First-principles data

r²SCAN+rVV10 with HSE06 band edges predicts that the Mo2GaC(10-10)/CaTe(100) contact (remark: this method failed a lab check: a barrier's change between two metals on one substrate) has an electron injection barrier of 0.978 eV and a hole injection barrier of 1.05 eV.

r²SCAN+rVV10 with HSE06 band edges gives the V3B4(001)/cubic CdS(100) contact (remark: this method failed a lab check: a barrier's change between two metals on one substrate) an electron injection barrier of 0.415 eV and a hole injection barrier of 1.69 eV.

r²SCAN+rVV10 with HSE06 band edges gives the NbGa3(112)/Bi2O3(010) contact (remark: this method failed a lab check: a barrier's change between two metals on one substrate) an electron injection barrier of 0.759 eV and a hole injection barrier of 2.30 eV.

r²SCAN+rVV10 with HSE06 band edges predicts that P63/mmc NiAs(10-10) on Pbcn BiVO4(010) (remark: this method failed a lab check: a barrier's change between two metals on one substrate) has an electron injection barrier of 0.853 eV and a hole injection barrier of 2.70 eV.

r²SCAN+rVV10 with HSE06 band edges gives the Cu(100)/LaSF(101) contact, coincidence cell 3 (remark: this method failed a lab check: a barrier's change between two metals on one substrate) an electron injection barrier of 0.0210 eV and a hole injection barrier of 2.33 eV.

r²SCAN+rVV10 with HSE06 band edges predicts that Ag(111) on top of NaCl(001) has an electron injection barrier of 2.85 eV. Measurements on Ag on NaCl find a Schottky barrier for electrons of 4.3 eV (single crystal, internal photoemission threshold).

r²SCAN+rVV10 with HSE06 band edges gives the Ag(100)/SrF2(111) contact, coincidence cell 2 (remark: this method failed a lab check: a barrier's change between two metals on one substrate) an electron injection barrier of 3.25 eV and a hole injection barrier of 5.82 eV.

r²SCAN+rVV10 with HSE06 band edges gives the MgPd(110)/Ba2In2O5(100) contact (remark: this method failed a lab check: a barrier's change between two metals on one substrate) an electron injection barrier of 1.08 eV and a hole injection barrier of 1.10 eV.

r²SCAN+rVV10 with HSE06 band edges predicts that P-6m2 WN(10-10) on P4mm PbTiO3(100) (remark: this method failed a lab check: a barrier's change between two metals on one substrate) has an electron injection barrier of 0.722 eV and a hole injection barrier of 2.14 eV.

r²SCAN+rVV10 with HSE06 band edges predicts that P63/mmc Ti2AlC(0001) on F-43m CdS(110), fit 3 (remark: this method failed a lab check: a barrier's change between two metals on one substrate) has an electron injection barrier of -0.135 eV and a hole injection barrier of 2.25 eV.

r²SCAN+rVV10 with HSE06 band edges predicts that the ThN(111)/Ga2AsP(100) [zincblende (110)] contact, coincidence cell 4 (remark: this method failed a lab check: a barrier's change between two metals on one substrate) has an electron injection barrier of 0.908 eV and a hole injection barrier of 0.852 eV.

r²SCAN+rVV10 with HSE06 band edges gives Fm-3m HfC(100) on Pmc21 ScAlN2(110) [wurtzite (10-10)], fit 2 (remark: this method failed a lab check: a barrier's change between two metals on one substrate) an electron injection barrier of 2.46 eV and a hole injection barrier of 1.75 eV.

r²SCAN+rVV10 with HSE06 band edges predicts that the Au(110)/Sr2PdO3(001) contact (remark: this method failed a lab check: a barrier's change between two metals on one substrate) has an electron injection barrier of 0.800 eV and a hole injection barrier of 1.23 eV.

r²SCAN+rVV10 with HSE06 band edges gives Im-3m W(110) on Fm-3m K2O(110), fit 2 (remark: this method failed a lab check: a barrier's change between two metals on one substrate) an electron injection barrier of 0.0564 eV and a hole injection barrier of 3.16 eV.

r²SCAN+rVV10 with HSE06 band edges predicts that the Ti3Al(10-10)/KCl(100) contact (remark: this method failed a lab check: a barrier's change between two metals on one substrate) has an electron injection barrier of 0.587 eV and a hole injection barrier of 6.01 eV.

r²SCAN+rVV10 with HSE06 band edges predicts that the Ti2AlN(0001)/trigonal Si3N4(10-10) contact (remark: this method failed a lab check: a barrier's change between two metals on one substrate) has an electron injection barrier of 3.43 eV and a hole injection barrier of 2.72 eV.